{"formula": "As3 Ga2 In2 Sb1", "sg": "No. 156", "case": "+1% biaxial strain in the (0001) plane", "xc": "r2SCAN", "lowest zone-centre optic mode frequency (negative when imaginary) [cm⁻¹]": 31.30}